Computed values

Within r2SCAN, D03-ordered CrFe3 (remark: doubtful: it includes the strain energy of another functional's geometry) is found to have a ΔH_mix from the Im-3m end members Cr and Fe of 83.68 meV/atom.